{"formula": "amorphous Si3N4 film surface with NH2 and NH site densities of 4.3 and 4.3 nm⁻², respectively", "case": "reaction WF6 → WF5* + F* (opening one of the surface's Si-N bonds), 1.16 nm² surface unit cell", "xc": "r²SCAN+rVV10", "remark": "this method missed its lab check on barriers; a higher saddle may lie on the way; an unconfirmed saddle; its edge-sharing tetrahedra may be unusually reactive; one patch of a glass that a learned potential made; the adsorbed molecule has a nearly broken bond; the slab has a lower form", "activation energy E_a referenced to the adsorbed state [eV]": 0.83}
{"formula": "RuCpEt(CO)2 adsorbed on amorphous SiO2 with 4.1 F per nm²", "case": "non-dissociative adsorption, θ = 0.69 nm⁻²", "xc": "r²SCAN+rVV10", "remark": "not checked against measurements; one small patch, and a learned potential made the glass; the surface is metastable, as it has a lower form", "E_slab+ads − E_slab − E_ads,free [eV]": -0.81}
{"formula": "lone Mo adatom on stepped Rh(111) at the B step (triangular microfacet)", "xc": "transition-state theory on RPBE with PBEsol's prefactor", "remark": "the same calculation in r2SCAN+rVV10 missed its lab check on barriers; the adatom is metastable, as it's lower once it enters or rearranges the surface", "rate constant k(25 °C) per path for descent of the step by hopping [s⁻¹]": 160, "rate constant k(100 °C) per path for descent of the step by hopping [s⁻¹]": 20000, "rate constant k(250 °C) per path for descent of the step by hopping [s⁻¹]": 4.8e+06, "rate constant k(400 °C) per path for descent of the step by hopping [s⁻¹]": 1e+08}
{"formula": "the reaction Ti(CH3CH(CH2)CH3)Br3* → Ti(CH3C(CH2)CH3)Br3* + H* on Al-terminated Al3Ti(110)", "xc": "RPBE//rev-vdW-DF2", "remark": "this method puts whole depositions too far uphill", "reaction energy at infinite separation of the adsorbed species [eV]": 0.70}
{"formula": "Si-terminated IrSi(011) slab with one S atom substituted for Si in its uppermost atomic plane", "case": "lattice constants ordered b < a < c", "xc": "BEEF-vdW on rescaled rev-vdW-DF2 geometries", "remark": "the same calculation in rev-vdW-DF2 missed its lab check on pure metals", "incorporation energy of S in place of Si (vs. gaseous H2S less H2 for S, crystalline Si for the removed atom) [eV]": 0.14}
{"formula": "the reaction SiH2F2* → SiHF2* + H* on Mo(110)", "xc": "rev-vdW-DF2", "remark": "this method missed its lab check; it probably has a faster way to split", "E_a from the adsorbed reactant [eV]": 0.02, "E_a,app (from the gas-phase reactant) [eV]": -2.07}
{"formula": "YAg2", "sg": "No. 139", "case": "after r2SCAN structural relaxation", "xc": "r²SCAN + SOC", "a-axis ρ₀λ figure of merit in the constant-mean-free-path approximation [×10⁻¹⁶ Ω m²]": 16.1, "(ρ₀λ)_c, constant mean free path [×10⁻¹⁶ Ω m²]": 17.7, "ρλ product (constant mean free path, from the direction-averaged conductivity) [×10⁻¹⁶ Ω m²]": 16.6}
{"formula": "gas-phase reaction GaF3 + H2S → GaF2(SH) + HF", "xc": "CCSD(T)//PBE0-D3(BJ)", "remark": "not checked against measurements; the saddle lies below the separated products; the reactants first form a complex; the barrier from the reactants' complex may be much higher", "one-step enthalpic barrier at 298 K, measured from the isolated reactants [kJ mol⁻¹]": -25.7}
{"formula": "reaction 1/2 [RhCl3]2(g) + Si2H6(g) → RhSi(s) + SiHCl3(g) + 5/2 H2(g)", "xc": "r²SCAN+rVV10//rev-vdW-DF2", "remark": "this method missed its lab check, putting depositions too far uphill", "electronic reaction energy ΔE_r [eV]": -6.16, "Gibbs free energy of reaction at 200 °C and 1 bar partial pressure of each gas [eV]": -7.10, "Gibbs free energy of reaction at 300 °C and 1 bar partial pressure of each gas [eV]": -7.27, "Gibbs free energy of reaction at 400 °C and 1 bar partial pressure of each gas [eV]": -7.44}
{"formula": "F-doped silicon oxide (SiOF) with 7 at.% F (amorphous Si36F8O68 model)", "case": "reaction Si-O + H2O → Si-OH + H-O of one molecule with one Si-O bond, at one 1.62 Å bond picked for a low transition state, with the attacked Si bonded to 1 F and 3 O, and the leaving O to 2 Si at an angle of 135° to the bond, at the transition state", "xc": "r²SCAN+rVV10", "remark": "the glass is a bond-switching model", "QTAIM charge of the attacked Si center [e]": 3.27, "Bader charge q(O) of the leaving atom [e]": -1.55, "Bader charge of the oxygen from the molecule [e]": -1.44, "partial charge (Bader) on the transferred H [e]": 0.67}
{"formula": "amorphous-phase InGaZnO4", "case": "Zn atom (neighbours O at 1.89, 1.96 and 2.11 Å; H at 1.59 Å; nearest metal Ga at 2.92 Å; 1.59 Å from the defect) at interstitial H (charge -1; as H on metal; nearest metals Zn at 1.6 Å, In at 1.9 Å, Zn at 2.6 Å, Ga at 3.0 Å and In at 3.3 Å)", "xc": "LAK ΔSCF on r²SCAN geometries", "remark": "not checked against measurements; a learned potential made the glass; usually not the lowest form at this charge; without the cell's charged background, about 0.2 eV higher per unit of positive charge", "Zn 2p binding energy relative to the average for zinc in the defect-free film [eV]": -0.05}
{"formula": "gaseous B(NH2)3", "case": "name: triaminoborane", "xc": "CCSD(T)//ωB97X-D3(BJ)", "remark": "not checked against measurements", "adiabatic ionization energy (AIE) [eV]": 9.08}